{"formula": "wz-ZnS with a cation-site Cd concentration of 8.33%", "case": "zero stress, one Zn44Cd4S48 special quasirandom structure (SQS)", "xc": "hybrid DFT (HSE06)", "remark": "not checked against measurements", "electromechanical coupling kt² [%]": 0.3}
{"formula": "wz-GaN with a cation-site Cr concentration of 4.17%", "case": "zero stress, one Ga46Cr2N48 special quasirandom structure (SQS)", "xc": "r2SCAN+rVV10", "remark": "not checked against measurements; the gap is narrow, which makes responses unsure", "electromechanical coupling kt² [%]": 2.0}
{"formula": "wurtzite GaN co-doped with Ca (8.33% of cation sites) and Ti (8.33% of cation sites)", "case": "(0001) film, in-plane biaxial strain 0%, a single quasi-random Ga40Ca4Ti4N48 configuration", "xc": "r2SCAN+rVV10", "remark": "not checked against measurements", "electromechanical coupling kt² [%]": 3.6}
{"formula": "wurtzite GaN with Ca on 16.7% of the cation sites and Zr on 16.7% of the cation sites", "case": "(0001) film at -2% biaxial strain, one quasi-random Ga32Ca8Zr8N48 cell", "xc": "DFT (r2SCAN)", "remark": "not checked against measurements", "electromechanical coupling kt² [%]": 2.2}
{"formula": "wurtzite Zn0.67Mg0.33O with Ga on 4.17% of the cation sites and compensating vacancies on 2.08% of the cation sites", "case": "stress-free, one quasi-random Zn29Mg16Ga2O48 cell", "xc": "hybrid DFT (HSE06)", "remark": "not checked against measurements", "electromechanical coupling kt² [%]": 11.8}
{"formula": "wz-ZnO with a cation-site Cd concentration of 8.33%", "case": "(0001) film, in-plane biaxial strain 0%, a single quasi-random Zn44Cd4O48 configuration", "xc": "DFT (r2SCAN)", "remark": "not checked against measurements", "electromechanical coupling kt² [%]": 8.5}
{"formula": "Al-substituted wurtzite ZnO (cation-site fraction 4.17%) with compensating cation vacancies (cation-site fraction 2.08%)", "case": "zero stress, one Zn45Al2O48 special quasirandom structure (SQS)", "xc": "DFT-PBEsol", "remark": "not checked against measurements; the gap is narrow, which makes responses unsure", "electromechanical coupling kt² [%]": 7.8}